First-principles data

Formula  Symmetry  Method  Remark  ΔH_mix relative to YCuO2 (R-3m) and InCuO2 (R-3m) [meV/atom]
YInCu2O4  P2/m  vdW-DF-cx  doubtful: it includes the strain energy of another functional's geometry  27.83
YIn2Cu3O6  C2/m  HSE06  doubtful: it includes the strain energy of another functional's geometry  19.74